- CdRuO₄ (#13): r2SCAN free path beyond which half of the heat is carried at 300 K by the Boltzmann equation in r2SCAN 4.6 nm, share of the heat-carrying phonons' scattering that is by four-phonon collisions at 300 K by the Boltzmann equation in r2SCAN 8.0 %
- Mg₃NiO₄ (#221): r2SCAN free path beyond which half of the heat is carried at 300 K by the Boltzmann equation in r2SCAN 204.9 nm, share of the heat-carrying phonons' scattering that is by four-phonon collisions at 300 K by the Boltzmann equation in r2SCAN 6.2 %, share of the lattice thermal conductivity in r2SCAN at 300 K that is left in grains of 50 nm 35.3 %
- chalcopyrite cadmium tin arsenide: r²SCAN+rVV10 free path beyond which half of the heat is carried at 300 K by the Boltzmann equation in r2SCAN 225.0 nm, share of the heat-carrying phonons' scattering that is by four-phonon collisions at 300 K by the Boltzmann equation in r2SCAN 21.7 %
- Mg₂VO₃ (#164): r2SCAN free path beyond which half of the heat is carried at 300 K by the Boltzmann equation in r2SCAN 26.6 nm, share of the heat-carrying phonons' scattering that is by four-phonon collisions at 300 K by the Boltzmann equation in r2SCAN 7.0 %
- InSbTe₂ (#160): r²SCAN+rVV10 free path beyond which half of the heat is carried at 300 K by the Boltzmann equation in r2SCAN 4.7 nm, share of the heat-carrying phonons' scattering that is by four-phonon collisions at 300 K by the Boltzmann equation in r2SCAN 18.3 %, rise in the lattice thermal conductivity in r2SCAN with dispersion forces at 300 K with one isotope of each element 0.21 %
- Sc₃AlN₂ (#194): r2SCAN free path beyond which half of the heat is carried at 300 K by the Boltzmann equation in r2SCAN 23.1 nm, share of the heat-carrying phonons' scattering that is by four-phonon collisions at 300 K by the Boltzmann equation in r2SCAN 7.0 %
- SrLaMnSbO₆ (#7): r2SCAN free path beyond which half of the heat is carried at 300 K by the Boltzmann equation in r2SCAN 45.3 nm, share of the heat-carrying phonons' scattering that is by four-phonon collisions at 300 K by the Boltzmann equation in r2SCAN 5.8 %
- Sr2AgCoN2 (Pmmm): r2SCAN free path beyond which half of the heat is carried at 300 K by the Boltzmann equation in r2SCAN 19.8 nm, share of the heat-carrying phonons' scattering that is by four-phonon collisions at 300 K by the Boltzmann equation in r2SCAN 16.4 %